Simulation summary

We ran ωB97M-V without VV10//ωB97X-D3(BJ) on gaseous RuBr(CO)3 (name: bromotricarbonylruthenium) and found that its μ_tot is 3.25 D.
We ran ωB97M-V without VV10//ωB97X-D3(BJ) on gaseous SnCl(NH2)2 (name: diamidochlorotin) and found that its μ_tot is 3.62 D.
We ran scalar-relativistic r2SCAN on a pair of neutral Mo and Pb atoms in vacuum (μ < 0 if Pb is δ−, lowest-energy electronic solution found) and found that its permanent dipole moment (PDM) at R = 0.4 Å is -3.39 D, its permanent dipole moment (PDM) at R = 0.45 Å is -2.37 D, its permanent dipole moment (PDM) at R = 0.5 Å is -5.27 D, its permanent dipole moment (PDM) at R = 0.6 Å is -5.91 D, its permanent dipole moment (PDM) at R = 0.7 Å is -5.35 D and its permanent dipole moment (PDM) at R = 0.8 Å is -5.01 D.
We ran scalar-relativistic r2SCAN on a pair of neutral Mo and Ag atoms in vacuum (μ < 0 if Ag is δ−, lowest-energy electronic solution found) and found that its permanent dipole moment (PDM) at R = 0.7 Å is -3.89 D, its permanent dipole moment (PDM) at R = 0.8 Å is -1.20 D, its permanent dipole moment (PDM) at R = 0.9 Å is -3.92 D, its permanent dipole moment (PDM) at R = 1 Å is -4.32 D, its permanent dipole moment (PDM) at R = 1.1 Å is -4.60 D and its permanent dipole moment (PDM) at R = 1.2 Å is -4.69 D.
When gaseous Mg(tBu)Cl (name: (tert-butyl)chloromagnesium) is calculated with ωB97M-V without VV10//ωB97X-D3(BJ), the μ_tot is 2.17 D.
When gaseous Ge(NMe2)2(OiPr)2 is calculated with PBE0-D3(BJ), the molecular dipole is 0.26 D, the E_HOMO is -6.22 eV, the calculated E_gap (HOMO-LUMO) is 5.99 eV, the zero point energy is 950.3 kJ/mol, the standard-state entropy at 298 K is 630 J/(mol K) and the ω of the strongest IR band (harmonic) is 1008 cm^-1.
When gaseous C5Me5 (name: pentamethylcyclopentadienyl radical) is calculated with ωB97M-V without VV10//ωB97X-D3(BJ), the μ_tot is 0.09 D.
We ran scalar-relativistic r2SCAN on a pair of neutral Br and Hf atoms in vacuum (μ < 0 if Hf is δ−, lowest-energy electronic solution found) and found that its permanent dipole moment (PDM) at R = 1.4 Å is 0.19 D, its permanent dipole moment (PDM) at R = 1.5 Å is 0.45 D, its permanent dipole moment (PDM) at R = 1.6 Å is 0.50 D, its permanent dipole moment (PDM) at R = 1.8 Å is 0.30 D, its permanent dipole moment (PDM) at R = 2 Å is 0.17 D and its permanent dipole moment (PDM) at R = 2.2 Å is 0.37 D.
We ran PBE0-D3(BJ) on gaseous AsCl2(OtBu) and found that its molecular dipole is 2.25 D, its E_HOMO is -8.20 eV, its calculated E_gap (HOMO-LUMO) is 6.94 eV, its zero point energy is 338.3 kJ/mol, its standard-state entropy at 298 K is 437 J/(mol K) and its ω of the strongest IR band (harmonic) is 964 cm^-1.
When gaseous V(SiMe3)Cl3 is calculated with PBE0-D3(BJ), the molecular dipole is 2.33 D, the E_HOMO is -7.14 eV, the calculated E_gap (HOMO-LUMO) is 3.70 eV, the zero point energy is 302.9 kJ/mol, the standard-state entropy at 298 K is 508 J/(mol K) and the ω of the strongest IR band (harmonic) is 851 cm^-1.
When gaseous SbH2(NEt2) is calculated with PBE0-D3(BJ), the molecular dipole is 0.72 D, the E_HOMO is -6.19 eV, the calculated E_gap (HOMO-LUMO) is 5.72 eV, the zero point energy is 399.8 kJ/mol, the standard-state entropy at 298 K is 399 J/(mol K) and the ω of the strongest IR band (harmonic) is 1885 cm^-1.
When gaseous SiFCl3 (name: trichlorofluorosilane) is calculated with ωB97M-V without VV10//ωB97X-D3(BJ), the μ_tot is 0.56 D and the mean static electronic polarisability is 9.38 Å³.
When gaseous Zn(hmds)2 (from the crystal with space group P21/c, 4 formula units per primitive cell) is calculated with rev-vdW-DF2, the total dipole moment μ_tot is 0.02 D, the lowest harmonic frequency ω_min is 7 cm^-1 and the average Zn-N bond distance is 1.822 Å.
When gaseous Co(MeCp) (name: (methylcyclopentadienyl)cobalt) is calculated with ωB97M-V without VV10//ωB97X-D3(BJ), the μ_tot is 2.68 D.
We ran PBE0-D3(BJ) on gaseous ZnH(SH) and found that its molecular dipole is 1.18 D, its E_HOMO is -7.35 eV, its calculated E_gap (HOMO-LUMO) is 6.53 eV, its zero point energy is 39.6 kJ/mol, its standard-state entropy at 298 K is 268 J/(mol K) and its ω of the strongest IR band (harmonic) is 1990 cm^-1.
When a pair of neutral Ti and Se atoms in vacuum (μ < 0 if Se is δ−, lowest-energy electronic solution found) is calculated with scalar-relativistic r2SCAN, the permanent dipole moment (PDM) at R = 1.2 Å is 0.98 D, the permanent dipole moment (PDM) at R = 1.3 Å is -0.27 D, the permanent dipole moment (PDM) at R = 1.4 Å is -1.19 D, the permanent dipole moment (PDM) at R = 1.5 Å is -2.13 D, the permanent dipole moment (PDM) at R = 1.6 Å is -2.77 D and the permanent dipole moment (PDM) at R = 1.8 Å is -3.71 D.
We ran ωB97X-D3(BJ) on gaseous MoO2I and found that its μ_tot is 2.28 D.
We ran ωB97M-V without VV10//ωB97X-D3(BJ) on gaseous AsO(OH) (name: hydroxooxoarsenic) and found that its μ_tot is 1.84 D.
When gaseous SnCl2(NCMe) (name: (acetonitrile)dichlorotin) is calculated with ωB97M-V without VV10//ωB97X-D3(BJ), the μ_tot is 2.71 D.
We ran PBE0-D3(BJ) on gaseous AlMe2(CH2SiMe3) and found that its molecular dipole is 0.34 D, its E_HOMO is -7.18 eV, its calculated E_gap (HOMO-LUMO) is 6.74 eV, its zero point energy is 545.8 kJ/mol, its standard-state entropy at 298 K is 512 J/(mol K) and its ω of the strongest IR band (harmonic) is 749 cm^-1.
When gaseous NbF4Br is calculated with PBE0-D3(BJ), the molecular dipole is 1.24 D, the E_HOMO is -9.79 eV, the calculated E_gap (HOMO-LUMO) is 6.17 eV, the zero point energy is 26.3 kJ/mol, the standard-state entropy at 298 K is 375 J/(mol K) and the ω of the strongest IR band (harmonic) is 728 cm^-1.
When gaseous CoCp(C2H4) (name: (cyclopentadienyl)(ethylene)cobalt) is calculated with ωB97M-V without VV10//ωB97X-D3(BJ), the μ_tot is 1.26 D.
We ran PBE0-D3(BJ) on gaseous Pd(OAc)2 and found that its molecular dipole is 0.18 D, its E_HOMO is -7.47 eV, its calculated E_gap (HOMO-LUMO) is 5.07 eV, its zero point energy is 272.5 kJ/mol, its standard-state entropy at 298 K is 418 J/(mol K) and its ω of the strongest IR band (harmonic) is 1542 cm^-1.
We ran scalar-relativistic r2SCAN on an isolated pair of neutral Ga and Sn atoms (lowest electronic state found, positive if the Sn end is positive) and found that its permanent dipole moment (PDM) at R = 1.3 Å is -0.04 D, its permanent dipole moment (PDM) at R = 1.4 Å is -0.11 D, its permanent dipole moment (PDM) at R = 1.5 Å is -0.19 D, its permanent dipole moment (PDM) at R = 1.6 Å is -0.26 D, its permanent dipole moment (PDM) at R = 1.8 Å is -0.39 D and its permanent dipole moment (PDM) at R = 2 Å is -0.50 D.
When gaseous Hf(OSiF(OSiH3)2)Cp2Cl is calculated with ωB97X-D3(BJ), the μ_tot is 4.63 D.
We ran PBE0-D3(BJ) on gaseous [Zn(NEtMe)2]2 and found that its molecular dipole is 0.00 D, its E_HOMO is -5.27 eV, its calculated E_gap (HOMO-LUMO) is 5.02 eV, its zero point energy is 1158.2 kJ/mol, its standard-state entropy at 298 K is 730 J/(mol K) and its ω of the strongest IR band (harmonic) is 2936 cm^-1.
When a pair of neutral Mn and Mo atoms in vacuum (μ < 0 if Mo is δ−, lowest-energy electronic solution found) is calculated with scalar-relativistic r2SCAN, the permanent dipole moment (PDM) at R = 0.6 Å is 3.00 D, the permanent dipole moment (PDM) at R = 0.7 Å is -0.41 D, the permanent dipole moment (PDM) at R = 0.8 Å is 0.02 D, the permanent dipole moment (PDM) at R = 0.9 Å is 0.15 D, the permanent dipole moment (PDM) at R = 1 Å is 0.23 D and the permanent dipole moment (PDM) at R = 1.1 Å is 0.39 D.
When gaseous SiMe3Cl is calculated with PBE0-D3(BJ), the molecular dipole is 2.26 D, the E_HOMO is -8.34 eV, the calculated E_gap (HOMO-LUMO) is 8.03 eV, the zero point energy is 295.1 kJ/mol, the standard-state entropy at 298 K is 362 J/(mol K) and the ω of the strongest IR band (harmonic) is 866 cm^-1.
We ran rev-vdW-DF2 on gaseous Zr(C6H10NO)2(NEt2)2 (C6H10NO has SMILES CN=C(C)C=C(C)[O-]) (from the crystal with space group C2/c, 2 formula units per primitive cell) and found that its total dipole moment μ_tot is 4.60 D, its average Zr-O bond distance is 2.090 Å and its average Zr-N bond distance is 2.238 Å.
When gaseous Ga(C2H5)(CH3)2 is calculated with ωB97X-D3(BJ), the μ_tot is 0.08 D.
We ran ωB97M-V without VV10//ωB97X-D3(BJ) on gaseous La(tBu)Cl2 (name: (tert-butyl)dichlorolanthanum) and found that its μ_tot is 5.14 D.
We ran ωB97X-D3(BJ) on gaseous RhHF5 (remark: a species has a lower, rearranged form) and found that its μ_tot is 2.24 D.